{"formula": "amorphous InGaZnO4 of low density (5.53 g/cm³)", "case": "O atom (bonded to 2 Ga and 1 Zn; 3.26 Å from the defect) at an O vacancy (charge +2; the missing O was bonded to 1 In, 2 Ga and 1 Zn; nearest metals In at 2.4 Å, Ga at 2.5 Å, Zn at 2.5 Å, Ga at 2.7 Å and Ga at 3.3 Å)", "xc": "r2SCAN", "remark": "not checked against measurements; a learned potential made the glass; without the cell's charged background, about 0.2 eV higher per unit of positive charge; with the core hole its sign may differ", "initial-state O 1s binding-energy shift (relative to its element's mean in the defect-free film) [eV]": 0.31, "initial-state O 1s binding-energy shift (relative to the same atom without the defect) [eV]": -0.21}